DFT results

DFT (PBEsol) gives Cd2AuZn3 (No. 166) ((0001)-plane biaxial strain: -1%) a density of electronic states g(E) within roughly 0.2 eV on either side of the Fermi level of 0.255 states/eV per atom and an avg. in-plane stress (+ = tension) of -1.166 GPa.
hybrid DFT (HSE06) predicts that Ta8Mo (I4/mmm) has a density of electronic states g(E) within roughly 0.2 eV on either side of the Fermi level of 0.943 states/eV per atom.